Calculated properties

crystal; case; functional; remark; shortest bond length Zr-O [Å]; longest bond length Zr-O [Å]; bond length Zr-Br (to the adsorbate) [Å]
bare m-ZrO2(-111) surface; "surface Zr atom (bonded to 6 O, and to Br of the adsorbate; 1.1 Å below the adsorbate-free surface's top heavy atom) beside intact adsorbed HBr, surface coverage 0.75 nm⁻²"; r2SCAN+rVV10; at best metastable, as a reacted form is lower; 2.04; 2.26; 3.09